Ge dangling bond backed by two Si and one Ge near the interface of SiO2 on relaxed Si0.5Ge0.5(001), 0.5 Å into the Si0.5Ge0.5 from interface 2, total charge 0, reaction: Ge• + H2 → Ge-H + H
functional: r2SCAN meta-GGA
remark: one path at one site in one model; the released atom ends up bonded, not free; the reactants have a lower arrangement; the same calculation in HSE06 missed its lab check
activation barrier in the forward direction: 0.22 eV
ΔE_rxn: -0.71 eV

In2S3 analogue of monolayer α-In2Se3, at -1% biaxial strain, in a form with sixfold metals and the middle anion centred (AbCaB), on the polar form's lattice
functional: DFT-LDA
remark: not checked against measurements
energy relative to the polar phase: -50.01 meV per 5-atom cell

otherwise H-covered Si(001)-2×1, reaction Si3H8(g) → Si2H5* + SiH3* (dissociative adsorption) at the two atoms of one dimer (bare Si and bare Si), 2.36 nm² cell
functional: r2SCAN+rVV10
Si-Si distance at the transition state (a bond that the reaction forms, shorter of two): 2.65 Å
Si-Si distance at the transition state (a bond that the reaction forms, longer of two): 2.84 Å
R(Si-Si) in the transition-state geometry, bond broken: 2.48 Å
lower-bound estimate of the transition structure's imaginary frequency: 231 cm-1

aqueous conversion of [Sc(SO4)(H2O)5]⁺ (pentagonal bipyramidal, singlet, ligand bound by 2 sulfuryl O) to [Sc(SO4)(H2O)7]⁺ (dodecahedral, singlet, ligand bound by 1 sulfuryl O), balanced by liquid water; ligand, in any protonation state: sulfate
functional: ωB97M-V/SMD//B3LYP-D4 with 12 explicit outer waters and a learned potential's vibrations
remark: not checked against measurements; unsure by about 10 kJ/mol
standard free energy change ΔG° at 25 °C: 2.0 kJ/mol

gas-phase dissociative ionization e⁻ + Zr(NCO)(OMe)3 → Zr(NCO)(OMe)2 + OCH3⁺ (rearranged) + 2 e⁻
functional: ωB97M-V//ωB97X-D3(BJ)
remark: not checked against measurements
0 K thermochemical threshold energy: 12.05 eV

perovskite SrTiO3 with 1 Hf for Ti in 4 formula units, (001) film at +2% biaxial strain, space group P1, pseudocubic axes a ≤ b
functional: DFT (PBEsol)
remark: the same calculation in r2SCAN+rVV10 missed its lab check; for one orientation of the dopants; the cell is polar, so this may be a frozen ferroelectric's response; r2SCAN+rVV10 missed a lab check of how strain shifts anatase's soft mode; omits the quantum motion that keeps real SrTiO3 non-polar
soft-mode frequency (E ∥ a): 66 cm-1
soft phonon frequency for polarization along b: 55 cm-1
soft-mode frequency (E ∥ c): 109 cm-1
soft-mode dielectric strength normalised to the sum over all polar phonons (E ∥ a): 0.12
relative contribution of the soft mode to the lattice dielectric constant along b: 0.22
fractional soft-mode contribution to ε_ion along c: 0.38

4H-carborundum [P6_3mc, hexagonal], substitutional Mn impurity at the Si site (Mn_Si), 4H, Si(k) site, charge state -2, 5 unpaired electrons, free-carrier scattering neglected, defect concentration 1 × 10²⁰ cm⁻³, directionally averaged
functional: HSE06 (partly with r2SCAN force constants) + T-matrix and Boltzmann transport
remark: the same calculation in r2SCAN missed its lab check on dopants that give free carriers; the defect's scattering is probably a little low; leaves out scattering by the defect's spin or reorientation
κph at T = 200 K: 388 W/mK
κph at T = 400 K: 157 W/mK
κph at T = 600 K: 105 W/mK

H/Si(001)-(2×1), H-covered everywhere but the reaction site, reaction I* + H* → HI(g) (recombinative desorption) at the two atoms of one dimer (Ge-I and Ge-H), in-plane supercell area 2.36 nm²
functional: r2SCAN+rVV10
remark: not checked against measurements
reaction energy to the separated products: 2.53 eV

SF6 adsorbed on bare bixbyite-structured In2O3(111), adsorbed without dissociation, 0.56/nm²
functional: r2SCAN+rVV10
surface preparation energy (distortion to the adsorption geometry): 0.00 eV
ΔE_def of the adsorbate: 0.02 eV
interaction energy of the deformed adsorbate and surface: -0.46 eV
nonlocal dispersion contribution to the adsorption energy: -0.27 eV

layered hexagonal (held flat) GaN with Sc on 50% of the cation sites, clamped to the wurtzite phase's (0001) plane at -3% biaxial strain, one quasi-random Ga24Sc24N48 cell
functional: r2SCAN+rVV10
crystal volume per cation-sublattice site: 22.74 Å3
c/a lattice parameter ratio: 1.486
in-plane film stress, averaged over the two in-plane directions (tensile > 0): -33.2 GPa

isolated system of one neutral sodium atom and one neutral antimony atom, lowest-energy electronic solution found, head-on encounter, energy as ECM
functional: scalar-relativistic PBE0
remark: not checked against measurements
classical turning point at 1000 eV: 0.513 Å
classical turning point at 3000 eV: 0.3433 Å

isolated system of one neutral chlorine atom and one neutral silver atom, lowest potential curve found, separated-atom asymptote set to zero
functional: scalar-relativistic MP2
remark: not checked against measurements
interaction energy ΔE_int at 0.7 Å: 507.8 eV
interaction energy ΔE_int at 0.8 Å: 299.4 eV
interaction energy ΔE_int at 0.9 Å: 178.8 eV
interaction energy ΔE_int at 1 Å: 109.6 eV
interaction energy ΔE_int at 1.1 Å: 68.68 eV
interaction energy ΔE_int at 1.2 Å: 43.43 eV

disilicon dinitride oxide [Cmc2_1, orthorhombic], H–P complex (H_i–P_Si), charge state -1, total spin 1/2, approximate point group C1
functional: PBEsol on HSE06 geometries
remark: this charge is never the stable one
total spin-up minus spin-down population of the H atoms: 0.00 electrons
total spin-up minus spin-down population of the N atoms: 0.22 electrons
total spin-up minus spin-down population of the O atoms: 0.09 electrons
total spin-up minus spin-down population of the P atoms: 0.63 electrons
total spin-up minus spin-down population of the Si atoms: 0.05 electrons

Si-O bond breaking by HF2⁻ in the water-solvated Si(CH3)3-OSiH3 cluster model of a low-permittivity organosilicate, 3 additional explicit H₂O, etchant at 1 mol L⁻¹, associative reaction path
functional: ωB97M-V/SMD//B3LYP-D4
remark: this method missed its lab check
gas-phase electronic energy component of the Gibbs free energy of activation at 25 °C: -16.0 kJ/mol
implicit solvation term in ΔG‡ (25 °C): 41.9 kJ/mol
ΔZPVE term in ΔG‡ (25 °C): 8.1 kJ/mol
thermal enthalpy contribution to ΔG‡ at 25 °C: 2.9 kJ/mol
entropic contribution (−TΔS‡) to the Gibbs free energy of activation at 25 °C: 44.8 kJ/mol

amorphous W36Si24N40 (a-W36Si24N40), liquid-quenched
functional: DFT (PBEsol)
remark: a learned potential made the glass
min. Si–Si NN distance: 2.30 Å
closest Si···W contact: 2.35 Å
closest Si···N contact: 1.68 Å
min. W–W NN distance: 2.50 Å
closest W···N contact: 1.81 Å
min. N–N NN distance: 2.39 Å

gas-phase dissociative electron attachment e⁻ + SnH3(SMe) → SnH3⁻ + SMe
functional: r2SCAN-D4//ωB97X-D3(BJ)
remark: not checked against measurements
0 K thermochemical threshold energy: 0.92 eV